Simulation summary

clean hexagonal La2O3(0001), Cl atom (bonded to 2 La of the surface) of reacted Si2Cl6 (split into Cl4Si2 (on La and O) and 2 × Cl (on La)), areal coverage of 0.83 per square nanometer by r²SCAN+rVV10 (remark: other products may be lower) => shortest bond length Cl-La (to the surface) 2.90 Å, longest bond length Cl-La (to the surface) 2.98 Å, height above the adsorbate-free surface's top heavy atom 1.8 Å